{"compound": "interstitial H in a-InGaZnO4 cooled at a rate of 270 K ps⁻¹", "system": "168-atom cell, configuration 3, Fermi energy at the conduction band edge, ½H2 reference", "method": "DD-PBE0", "remark": "a learned potential made the glass; not checked against measurements; includes a lasting rearrangement of the glass", "energy of formation at the most favourable site as a hydroxyl group with two neighbouring trapped electrons (charge -1) [eV]": -0.34}
{"compound": "OH-terminated α-cristobalite SiO2(101), 4.9 single SiOH/nm²", "system": "reaction La-O-H* + Hf(NMe2)4 → La-O-Hf(NMe2)3* + HNMe2 (next cycle's ligand exchange; following O-H* + LaCp3 → O-La(C5H5)2* + CpH and then O-La(C5H5)2* + H2O → O-La(C5H5)(OH)* + CpH and then O-La(C5H5)(OH)* + H2O → O-La(OH)2* + CpH; the grafted La is bonded to two O and two OH of the surface), 1.63 nm² simulation cell", "method": "r²SCAN+rVV10", "remark": "not checked against measurements", "energy of the separated products relative to the separated reactants [eV]": -1.80, "reaction energy ΔE, separated reactants → adsorbed products (before desorption) [eV]": -3.02, "desorption energy of the gaseous product [eV]": 1.22}